First-principles data

Formula; Symmetry; Theory; Result
quartz-type gallium orthoarsenate; -; DFT-r2SCAN; "quadrupole coupling size (As) 8.09 MHz; highest NQR line (As) 4.37 MHz"
RbCo2As2; I4/mmm, #139; DFT-r2SCAN; "quadrupole coupling size (Co) 13.3 MHz; highest NQR line (Co) 2.85 MHz; field gradient Vzz (As) -4.31 ×10²¹ V/m²; field gradient's asymmetry (As) 0.00; quadrupole coupling size (As) 32.4 MHz; highest NQR line (As) 16.2 MHz"
VNiIr2; P4/mmm; DFT-r2SCAN; "quadrupole coupling size (Ni) 2.35 MHz; highest NQR line (Ni) 1.18 MHz"
CoNi2Cu; R-3m; DFT-r2SCAN; "quadrupole coupling size (Ni) 0.775 MHz; highest NQR line (Ni) 0.388 MHz; field gradient Vzz (Cu) -0.19 ×10²¹ V/m²; field gradient's asymmetry (Cu) 0.00; quadrupole coupling size (Cu) 1.02 MHz; highest NQR line (Cu) 0.511 MHz"
NbAuBi; I4/mmm, #139; DFT-r2SCAN; "quadrupole coupling size (Bi) 273 MHz; highest NQR line (Bi) 45.4 MHz"
K2Cu2PaTe4; C2/m, #12; r2SCAN+rVV10; "quadrupole coupling size (Cu) 8.02 MHz; highest NQR line (Cu) 4.21 MHz"
CuAu-type copper indium telluride; -; r2SCAN+rVV10; "quadrupole coupling size (In) 27.7 MHz; highest NQR line (In) 4.61 MHz; field gradient Vzz (Te) -24.7 ×10²¹ V/m²; field gradient's asymmetry (Te) 0.50"
ZrNbPt4; C2/m, #12; DFT-r2SCAN; "quadrupole coupling size (Nb) 11.6 MHz; highest NQR line (Nb) 1.89 MHz"
Ba2Ca4Bi3F2; I4/mmm, #139; r2SCAN+rVV10; "quadrupole coupling size (Ca) 1.82 MHz; highest NQR line (Ca) 0.388 MHz; field gradient Vzz (F) -2.94 ×10²¹ V/m²; field gradient's asymmetry (F) 0.00"
Sc2Co2Ge; C2/c, #15; DFT-r2SCAN; "quadrupole coupling size (Co) 14.7 MHz; highest NQR line (Co) 3.13 MHz; field gradient Vzz (Ge) -7.35 ×10²¹ V/m²; field gradient's asymmetry (Ge) 0.17; quadrupole coupling size (Ge) 34.8 MHz; highest NQR line (Ge) 5.79 MHz"
Na3Bi(AsO4)(BO3); P21/m; DFT-r2SCAN; "quadrupole coupling size (B) 3.00 MHz; highest NQR line (B) 1.54 MHz; field gradient Vzz (As) -3.90 ×10²¹ V/m²; field gradient's asymmetry (As) 0.45; quadrupole coupling size (As) 29.3 MHz; highest NQR line (As) 15.1 MHz"
Ba2Co(OH)6; P2_1/c, #14; r2SCAN+U; "quadrupole coupling size (Co) 103 MHz; highest NQR line (Co) 22.0 MHz"
Y2SnI2; P-3m1, #164; r2SCAN+rVV10; "quadrupole coupling size (I) 38.6 MHz; highest NQR line (I) 11.6 MHz"
La2Rh3CuSn4; P-4m2, #115; DFT-r2SCAN; "quadrupole coupling size (Cu) 7.07 MHz; highest NQR line (Cu) 3.53 MHz"
Hf2Ti3Sb2; C2/m, #12; DFT-r2SCAN; "quadrupole coupling size (Sb) 112 MHz; highest NQR line (Sb) 32.6 MHz"
La2ScAu4Al3; P-4m2, #115; DFT-r2SCAN; "quadrupole coupling size (Sc) 21.8 MHz; highest NQR line (Sc) 4.68 MHz"